Formula & Space group & System & Method & Remark & Ionization energy [eV] \\
\hline
ordered Sn$_{0.5}$Ge$_{0.5}$(10$\bar{1}$0) & P6$_3$mc & 3.7 Å film, hydrogen-capped & r2SCAN & - & 5.02 \\
Ag$_2$Te$_2$S(010) & C2/m & 4.2 Å film & PBEsol & - & 5.30 \\
AgP2VS6 & - & Mg substituting for P in a sheet, 1 in 4 & N12-SX & not the ground state; doubtful & 6.28 \\
Ga2SeS & Pmn21 & sheet, 2 layers & LDA & - & 5.89 \\
MgInBr$_3$(001) & Pnma & 22.7 Å film & PBEsol & - & 5.52 \\
Mg3WO6 & P21/c & (001) surface, 11.3 Å film & PBEsol & - & 5.84 \\
Ga$_2$AlBAs$_4$(11$\bar{2}$0) & R3m & 3.9 Å film & sX-LDA & - & 5.93 \\
SrMg$_2$CrN$_4$(010) & Pmn2$_1$ & 11.2 Å film & MS-PBEl & - & 3.90 \\
CoVO$_4$(100) & C2/m & 5.5 Å film & r2SCAN & - & 7.71 \\
Sr$_2$GdO$_4$(100) & Pbam & 6.1 Å film & r2SCAN & - & 4.82 \\
Ca$_3$W$_2$N$_6$(101) & I4/mmm & 11.4 Å film & HISS+SOC & doubtful: this k-mesh is coarse for a metal & 4.70 \\
ordered Hf$_{0.8}$Ti$_{0.2}$S$_{0.2}$Se$_{1.8}$ & - & neutral titanium antisite on the hafnium site (Ti$_\text{Hf}$) (site 2 of 4) in a sheet, 30-atom cell & rSCAN & - & 5.95 \\
Cs2RbI3 & Immm & (100) surface, 5.3 Å film & r2SCAN & - & 5.54 \\
BaBiBO$_4$ (barium bismuth oxyborate) & C2/m & (110) face, 9.5 Å film & HSE06 & - & 6.07 \\
SnTeS$_4$ & C2/m & ultrathin sheet, 3 layers & r2SCAN+D3(BJ) & - & 6.02 \\
CsClF$_2$(010) & C2/m & 12.1 Å film & TASK & - & 6.39 \\
SnSe3 & P21/m & (100) surface, 16.8 Å film & PBEsol & - & 4.55 \\
Sb4STe5 & C2/m & sheet, 2 layers & LDA & - & 5.00 \\
Zn6Se5Te & P31m & (10-10) surface, 18.1 Å film & PBEsol+D3 & - & 5.56 \\
Cd$_5$ZnSe$_6$(10$\bar{1}$0) & P31m & 6.4 Å film & EV93 & - & 5.43 \\
CdSnHg2Se4 & Pmn21 & (110) surface, 11.4 Å film & HSE06 & - & 5.30 \\
CuAlSSe & Cc & (010) surface, 7.6 Å film & HLE16 & - & 7.08 \\
K$_2$NaTiOF$_5$(100) & I4mm & 11.7 Å film & HSE06 & - & 8.04 \\
monazite-type strontium selenate(001) & - & 6.9 Å film & PBEsol & - & 7.55 \\